Simulation summary

| Formula | System | Functional | Remark | Stable charge with the Fermi level at the VBM of InP [e] | Stable charge with the Fermi level at the CBM of InP [e] |
|---|---|---|---|---|---|
| P vacancy with added O near the interface of Al₂O₃ on In-terminated InP(001) | 2.0 Å into the InP from interface 1, its upper cation-terminated (001) face against Al₂O₃ | HSE06 | one site in one model; shallow levels aren't counted; includes a wider rearrangement of the stack | 1 | -1 |